Relaxed structures from a DFT study of N on Si's site at the Si core of the 90° Shockley partial in SiC (F-43m)

They can include metastable forms and reference structures, such as a clean host or a free molecule. Learned potentials proposed many of the starting structures, and made any amorphous part.

The defect in the dipole's cell (C288NSi287, net moment 1 μB), relaxed in r2SCAN:
576
Lattice="15.0888 -15.1411 0.0158 16.9147 15.1411 -0.0209 0 0 12.3218" pbc="T T T"
Si 17.459 -12.282 0.012
C 12.053 -10.412 0.01
Si 13.833 -9.773 0.01
C 8.441 -7.881 0.016
C 13.819 -7.876 0.007
Si 15.605 -7.249 0.006
C 15.641 -5.36 0.006
C 20.925 -5.383 0.007
Si 22.698 -4.79 0.024
Si 6.601 -4.696 0.009
Si 12.085 -4.71 0.003
Si 17.428 -4.731 0.004
C 22.751 -2.904 0.025
C 27.845 -2.92 0.008
C 6.528 -2.797 0.003
C 12.189 -2.816 0.005
C 17.534 -2.843 0.002
Si 2.875 -2.196 0.011
Si 14.033 -2.194 0.004
C 2.622 -0.308 0.033
C 14.299 -0.31 0.006
Si 0.812 0.324 0.004
Si 6.084 0.372 0.027
C 11.065 2.125 0.033
C 16.282 2.214 0.001
C 27.267 2.158 0.006
Si 12.826 2.847 0.009
Si 18.084 2.844 -0.004
Si 29.042 2.832 -0.006
C 12.844 4.722 0.01
C 18.156 4.736 0.002
C 23.549 4.682 0.029
Si 25.35 5.331 0.005
Si 14.624 5.359 0.005
Si 19.952 5.356 0.006
C 9.343 7.228 0
C 14.629 7.24 0.008
C 19.968 7.256 0.003
Si 11.106 7.844 0.021
Si 16.398 7.881 0.001
Si 21.757 7.888 0.007
C 11.082 9.707 0.049
C 16.361 9.77 -0.003
C 21.732 9.793 -0.004
Si 12.827 10.351 0.007
Si 18.127 10.407 -0.007
C 18.031 12.298 -0.014
Si 14.47 12.906 -0.017
Si 23.542 2.756 0.066
Si 24.52 -2.327 0.172
N 10.914 0.546 0.176
C 25.055 -0.502 0.607
Si 8.861 0.509 1.139
C 26.59 -0.496 1.317
C 9.4 -2.737 1.435
C 11.648 -0.159 1.405
C 8.483 2.284 1.442
C 13.053 -12.934 1.547
C 14.736 -10.402 1.549
C 20.032 -10.368 1.531
Si 16.504 -9.767 1.548
C 11.128 -7.883 1.547
C 16.488 -7.881 1.546
C 21.777 -7.887 1.538
Si 12.925 -7.246 1.549
Si 18.258 -7.247 1.545
C 18.289 -5.368 1.545
C 7.548 -5.297 1.545
C 12.961 -5.342 1.547
Si 20.063 -4.753 1.547
Si 9.364 -4.668 1.504
Si 14.769 -4.724 1.546
C 20.146 -2.87 1.541
C 14.874 -2.833 1.548
Si 16.692 -2.202 1.541
Si 11.297 -2.109 1.478
C 22.169 -0.384 1.491
C 16.93 -0.316 1.528
Si 18.757 0.313 1.5
Si 30.173 0.313 1.511
Si 13.476 0.358 1.52
C 3.266 2.23 1.533
C 13.658 2.229 1.549
C 18.961 2.201 1.53
Si 20.794 2.805 1.535
Si 4.986 2.906 1.518
Si 10.227 2.919 1.542
Si 15.438 2.855 1.542
C 15.497 4.738 1.545
C 20.847 4.711 1.544
C 26.243 4.667 1.539
C 10.232 4.763 1.528
Si 6.697 5.399 1.506
Si 11.996 5.37 1.548
Si 17.278 5.37 1.542
C 17.291 7.26 1.542
C 22.667 7.253 1.549
Si 13.749 7.867 1.549
Si 19.073 7.891 1.541
C 13.714 9.745 1.55
C 19.042 9.789 1.536
Si 15.463 10.393 1.538
Si 20.822 10.431 1.535
C 15.371 12.28 1.525
Si 17.109 12.93 1.524
C 16.889 14.822 1.518
Si 14.813 -12.291 1.55
Si 11.129 -9.801 1.552
Si 23.547 -7.3 1.551
Si 7.543 -7.233 1.558
C 23.542 -5.453 1.56
Si 25.291 -4.842 1.626
C 3.828 -2.81 1.555
Si 21.92 -2.274 1.555
Si 26.964 -2.332 1.556
Si 5.612 -2.146 1.566
C 5.354 -0.256 1.608
Si 3.486 0.346 1.561
Si 26.267 2.728 1.553
Si 22.654 5.329 1.568
C 11.99 7.232 1.558
C 25.262 -2.999 1.716
C 24.383 2.107 1.657
Si 23.916 0.231 1.87
C 9.124 -0.269 2.844
Si 8.6 -2.112 3.009
C 29.279 -0.336 3.012
Si 21.335 0.268 3.021
Si 27.401 0.265 2.964
Si 7.591 2.934 3.014
C 7.589 4.786 3.033
C 15.717 -12.923 3.089
Si 17.465 -12.283 3.092
C 12.049 -10.419 3.089
C 17.395 -10.4 3.087
Si 13.831 -9.775 3.088
Si 19.148 -9.758 3.081
C 8.441 -7.881 3.095
C 13.819 -7.879 3.087
C 19.13 -7.887 3.083
Si 20.894 -7.275 3.081
Si 10.235 -7.227 3.083
Si 15.604 -7.25 3.086
C 15.64 -5.36 3.085
C 20.902 -5.419 3.086
C 10.253 -5.295 3.067
Si 22.668 -4.849 3.093
Si 12.068 -4.677 3.071
Si 17.427 -4.731 3.084
Si 6.653 -4.64 3.092
C 22.674 -3.023 3.091
C 27.848 -2.905 3.103
C 17.529 -2.846 3.082
C 6.65 -2.666 3.088
C 12.141 -2.746 3.065
Si 2.869 -2.197 3.088
Si 14.012 -2.181 3.08
Si 19.319 -2.223 3.079
C 2.63 -0.305 3.085
C 14.241 -0.302 3.086
C 19.54 -0.335 3.059
Si 0.824 0.326 3.07
Si 16.083 0.328 3.075
Si 10.872 0.387 3.076
C 16.284 2.214 3.08
C 21.657 2.156 3.098
C 27.243 2.164 3.065
C 5.835 2.348 3.064
C 11.029 2.255 3.081
Si 18.088 2.842 3.075
Si 29.031 2.822 3.061
Si 12.807 2.864 3.087
C 12.853 4.738 3.089
C 18.16 4.737 3.079
C 23.546 4.682 3.129
Si 25.351 5.329 3.087
Si 9.351 5.384 3.073
Si 14.627 5.366 3.086
Si 19.958 5.358 3.083
C 9.344 7.237 3.079
C 14.632 7.246 3.087
C 19.977 7.266 3.081
Si 11.111 7.841 3.104
Si 16.4 7.884 3.083
Si 21.772 7.904 3.085
C 11.091 9.693 3.13
C 16.361 9.772 3.078
C 21.763 9.831 3.075
Si 12.827 10.356 3.096
Si 18.126 10.407 3.074
C 18.028 12.298 3.065
Si 14.465 12.916 3.057
Si 6.019 0.497 3.213
Si 23.531 2.757 3.187
Si 24.354 -2.35 3.269
C 23.842 -0.517 3.734
Si 8.12 0.51 4.228
C 22.3 -0.505 4.406
C 26.733 -0.382 4.549
C 8.451 2.315 4.545
C 13.039 -12.936 4.623
Si 14.808 -12.295 4.628
C 14.733 -10.403 4.63
C 20.033 -10.365 4.628
Si 11.147 -9.776 4.63
Si 16.502 -9.769 4.628
C 11.136 -7.867 4.622
C 16.485 -7.883 4.627
C 21.781 -7.887 4.619
Si 18.256 -7.251 4.624
Si 23.55 -7.291 4.638
Si 7.543 -7.232 4.637
Si 12.927 -7.232 4.621
C 18.283 -5.374 4.626
C 23.546 -5.437 4.645
C 7.549 -5.299 4.631
C 12.958 -5.326 4.614
Si 20.057 -4.766 4.624
Si 9.362 -4.661 4.619
Si 14.766 -4.718 4.622
C 20.131 -2.893 4.623
C 3.81 -2.83 4.622
C 14.869 -2.829 4.619
C 9.399 -2.726 4.611
Si 21.902 -2.332 4.614
Si 26.959 -2.274 4.633
Si 16.686 -2.199 4.619
Si 5.577 -2.146 4.627
Si 11.286 -2.139 4.647
C 16.914 -0.314 4.615
Si 3.422 0.337 4.645
Si 13.431 0.348 4.647
Si 18.728 0.317 4.601
Si 30.154 0.311 4.571
C 3.259 2.23 4.62
C 13.642 2.226 4.627
C 18.946 2.206 4.618
Si 20.773 2.819 4.622
Si 26.337 2.808 4.638
Si 4.983 2.91 4.618
Si 10.203 2.908 4.615
Si 15.43 2.85 4.622
C 15.497 4.737 4.624
C 20.84 4.721 4.628
C 26.278 4.713 4.622
C 10.221 4.767 4.614
Si 22.647 5.34 4.649
Si 6.703 5.394 4.591
Si 11.991 5.372 4.632
Si 17.279 5.367 4.621
C 11.99 7.235 4.641
C 17.292 7.258 4.621
C 22.664 7.26 4.63
Si 13.751 7.868 4.63
Si 19.072 7.887 4.621
C 13.718 9.741 4.629
C 19.039 9.782 4.614
Si 15.464 10.397 4.617
Si 20.816 10.422 4.614
C 15.371 12.287 4.603
Si 17.111 12.933 4.602
C 16.892 14.826 4.584
Si 25.301 -4.83 4.685
C 25.278 -2.978 4.741
C 5.169 -0.281 4.678
C 11.572 -0.257 4.679
C 24.556 2.141 4.742
Si 24.986 0.258 4.955
C 7.835 -0.285 5.941
Si 21.504 0.259 6.049
C 10.267 -5.321 6.149
Si 8.32 -2.139 6.089
C 19.62 -0.338 6.103
C 29.363 -0.338 6.127
Si 27.567 0.264 6.083
C 21.687 2.157 6.139
C 5.879 2.255 6.142
Si 7.592 2.93 6.1
C 7.584 4.785 6.127
C 18.033 12.3 6.146
Si 14.471 12.908 6.144
C 15.711 -12.924 6.17
Si 17.46 -12.282 6.171
C 12.053 -10.41 6.171
C 17.396 -10.395 6.168
Si 13.832 -9.767 6.17
Si 19.149 -9.741 6.162
C 8.441 -7.88 6.177
C 13.816 -7.867 6.167
C 19.137 -7.87 6.164
Si 20.907 -7.257 6.162
Si 10.237 -7.236 6.164
Si 15.603 -7.244 6.167
C 15.635 -5.354 6.166
C 20.927 -5.385 6.167
Si 22.7 -4.793 6.185
Si 6.601 -4.696 6.171
Si 12.081 -4.698 6.163
Si 17.424 -4.728 6.165
C 22.752 -2.906 6.186
C 27.846 -2.918 6.169
C 6.527 -2.803 6.164
C 12.182 -2.805 6.163
C 17.526 -2.84 6.162
Si 2.876 -2.195 6.171
Si 14.023 -2.189 6.165
Si 19.327 -2.219 6.154
C 2.621 -0.307 6.192
C 14.279 -0.307 6.168
Si 0.813 0.324 6.165
Si 16.083 0.328 6.154
Si 6.058 0.361 6.171
C 16.278 2.215 6.163
C 27.268 2.159 6.167
C 11.078 2.347 6.164
Si 18.081 2.844 6.158
Si 23.541 2.756 6.227
Si 29.043 2.833 6.155
Si 12.832 2.902 6.168
C 18.155 4.736 6.164
C 23.548 4.683 6.19
C 12.871 4.765 6.171
Si 25.35 5.332 6.166
Si 9.348 5.387 6.153
Si 14.635 5.379 6.167
Si 19.952 5.355 6.167
C 9.343 7.238 6.162
C 14.639 7.256 6.169
C 19.968 7.255 6.164
Si 11.107 7.85 6.183
Si 16.404 7.889 6.162
Si 21.757 7.888 6.168
C 11.083 9.712 6.21
C 16.365 9.776 6.158
C 21.732 9.791 6.157
Si 12.828 10.354 6.168
Si 18.129 10.41 6.154
Si 24.521 -2.327 6.333
Si 10.915 0.506 6.31
C 25.055 -0.502 6.768
Si 8.82 0.499 7.318
C 26.591 -0.495 7.478
C 9.405 -2.73 7.608
C 8.452 2.313 7.624
C 13.054 -12.933 7.708
Si 14.815 -12.29 7.711
C 14.737 -10.4 7.709
C 20.034 -10.369 7.692
Si 11.129 -9.799 7.712
Si 16.505 -9.766 7.708
C 11.127 -7.88 7.707
C 16.488 -7.88 7.706
C 21.778 -7.887 7.7
Si 23.55 -7.302 7.718
Si 7.543 -7.232 7.719
Si 12.922 -7.238 7.712
Si 18.259 -7.247 7.704
C 23.544 -5.454 7.725
C 18.288 -5.367 7.704
C 7.548 -5.297 7.707
C 12.954 -5.329 7.715
Si 20.063 -4.753 7.707
Si 9.364 -4.66 7.669
Si 14.764 -4.718 7.709
C 20.144 -2.87 7.7
C 3.827 -2.812 7.715
C 14.865 -2.826 7.714
Si 21.92 -2.275 7.715
Si 26.964 -2.331 7.717
Si 16.685 -2.199 7.704
Si 5.612 -2.147 7.726
Si 11.326 -2.136 7.697
C 22.167 -0.384 7.65
C 16.92 -0.314 7.692
Si 3.486 0.345 7.723
Si 13.496 0.336 7.732
Si 18.751 0.314 7.662
Si 30.175 0.314 7.674
C 3.263 2.229 7.693
C 13.65 2.223 7.709
C 18.959 2.201 7.692
Si 26.267 2.728 7.714
Si 20.793 2.804 7.696
Si 4.984 2.904 7.676
Si 10.203 2.946 7.691
Si 15.43 2.853 7.706
C 15.498 4.739 7.706
C 20.847 4.71 7.705
C 26.243 4.668 7.7
C 10.224 4.791 7.705
Si 22.653 5.329 7.729
Si 6.699 5.399 7.668
Si 11.994 5.38 7.709
Si 17.279 5.369 7.704
C 11.991 7.241 7.72
C 17.292 7.261 7.703
C 22.667 7.253 7.711
Si 13.751 7.873 7.71
Si 19.073 7.891 7.702
C 13.715 9.749 7.711
C 19.042 9.789 7.697
Si 15.464 10.396 7.699
Si 20.822 10.43 7.696
C 15.372 12.282 7.686
Si 17.111 12.932 7.685
C 16.893 14.824 7.681
Si 25.292 -4.842 7.789
C 5.346 -0.258 7.77
C 11.751 -0.286 7.788
C 24.382 2.107 7.818
C 25.263 -2.999 7.878
Si 23.916 0.231 8.03
C 9.095 -0.282 9.049
Si 27.401 0.265 9.125
C 12.049 -10.419 9.249
C 17.396 -10.401 9.248
Si 13.831 -9.775 9.248
Si 19.149 -9.759 9.242
C 13.819 -7.879 9.247
C 19.131 -7.888 9.244
Si 20.894 -7.275 9.242
Si 10.235 -7.227 9.245
Si 15.604 -7.25 9.246
C 15.64 -5.36 9.246
C 20.902 -5.419 9.247
C 10.253 -5.297 9.232
Si 17.427 -4.731 9.244
C 17.529 -2.846 9.242
Si 2.87 -2.198 9.249
Si 19.32 -2.223 9.239
Si 8.595 -2.112 9.181
C 19.541 -0.335 9.217
C 29.28 -0.336 9.173
Si 0.829 0.325 9.234
Si 21.335 0.268 9.18
C 11.017 2.241 9.228
C 16.285 2.214 9.243
C 27.243 2.164 9.226
C 5.825 2.347 9.228
Si 18.088 2.842 9.237
Si 29.032 2.822 9.222
Si 7.578 2.944 9.168
Si 12.796 2.856 9.242
C 12.849 4.733 9.248
C 18.16 4.736 9.242
C 7.583 4.795 9.205
Si 25.351 5.329 9.248
Si 9.35 5.376 9.247
Si 14.623 5.363 9.245
Si 19.958 5.358 9.245
C 14.63 7.244 9.248
C 19.977 7.265 9.242
Si 16.398 7.882 9.243
Si 21.771 7.903 9.246
C 16.361 9.771 9.239
C 21.762 9.829 9.236
Si 18.125 10.407 9.235
C 18.028 12.298 9.226
Si 14.465 12.916 9.218
C 15.718 -12.924 9.251
Si 17.467 -12.284 9.254
C 8.441 -7.882 9.257
Si 22.668 -4.849 9.255
Si 12.069 -4.681 9.262
Si 6.651 -4.642 9.253
C 22.674 -3.023 9.252
C 27.848 -2.906 9.265
C 12.143 -2.756 9.287
C 6.646 -2.671 9.251
Si 14.015 -2.179 9.262
C 2.638 -0.305 9.253
C 14.271 -0.301 9.293
Si 16.094 0.327 9.257
Si 10.843 0.371 9.303
C 21.658 2.156 9.258
Si 23.531 2.757 9.347
C 23.546 4.682 9.29
C 9.344 7.233 9.254
Si 11.11 7.839 9.268
C 11.091 9.692 9.294
Si 12.827 10.355 9.257
Si 24.354 -2.351 9.43
Si 6.019 0.498 9.373
C 23.842 -0.517 9.893
Si 8.112 0.506 10.392
C 22.301 -0.504 10.566
C 26.733 -0.383 10.709
Si 30.153 0.31 10.732
C 8.433 2.309 10.702
C 16.892 14.825 10.745
C 13.039 -12.937 10.784
Si 14.808 -12.297 10.789
C 14.733 -10.405 10.789
C 20.032 -10.365 10.792
Si 11.147 -9.779 10.79
Si 16.502 -9.77 10.788
C 11.137 -7.871 10.784
C 16.485 -7.884 10.787
C 21.778 -7.885 10.784
Si 18.255 -7.252 10.784
Si 23.548 -7.291 10.803
Si 7.542 -7.234 10.798
Si 12.93 -7.241 10.786
C 18.283 -5.374 10.785
C 23.544 -5.436 10.808
C 7.547 -5.302 10.793
C 12.966 -5.342 10.785
Si 20.057 -4.766 10.785
Si 25.3 -4.831 10.847
Si 9.361 -4.669 10.782
Si 14.771 -4.724 10.787
C 20.131 -2.893 10.783
C 3.81 -2.829 10.784
C 14.88 -2.837 10.788
C 9.391 -2.741 10.782
Si 21.902 -2.33 10.774
Si 26.958 -2.275 10.794
Si 16.695 -2.202 10.783
Si 5.578 -2.15 10.787
C 16.936 -0.317 10.784
Si 3.434 0.336 10.815
Si 18.74 0.316 10.765
Si 13.427 0.36 10.841
C 3.261 2.229 10.786
C 13.642 2.226 10.787
C 18.95 2.206 10.78
Si 10.195 2.838 10.777
Si 15.432 2.85 10.782
Si 20.775 2.819 10.783
Si 26.337 2.807 10.799
Si 4.982 2.91 10.78
C 10.228 4.716 10.797
C 15.493 4.735 10.785
C 20.841 4.721 10.789
C 26.278 4.712 10.783
Si 22.647 5.34 10.81
Si 6.699 5.398 10.755
Si 11.985 5.353 10.792
Si 17.277 5.366 10.782
C 11.987 7.22 10.804
C 17.29 7.256 10.783
C 22.664 7.259 10.792
Si 13.747 7.86 10.79
Si 19.071 7.886 10.782
C 13.716 9.735 10.791
C 19.038 9.782 10.775
Si 15.462 10.393 10.778
Si 20.816 10.421 10.774
C 15.37 12.285 10.764
Si 17.111 12.931 10.763
C 25.277 -2.979 10.902
Si 11.257 -2.122 10.865
C 5.193 -0.282 10.857
C 24.556 2.141 10.903
C 11.505 -0.176 11.029
Si 24.986 0.257 11.115
C 7.927 -0.281 12.118
Si 8.324 -2.155 12.249
Si 21.509 0.259 12.211
Si 27.566 0.263 12.243
Si 7.596 2.933 12.25
C 15.711 -12.924 12.332
C 17.394 -10.396 12.329
Si 19.146 -9.741 12.324
C 19.135 -7.869 12.325
Si 20.904 -7.255 12.324
Si 10.238 -7.241 12.325
C 10.269 -5.328 12.31
Si 19.332 -2.22 12.315
C 19.63 -0.338 12.266
C 29.361 -0.34 12.287
Si 16.099 0.327 12.314
C 21.689 2.157 12.3
C 5.887 2.258 12.309
C 7.584 4.782 12.29
Si 9.349 5.374 12.311
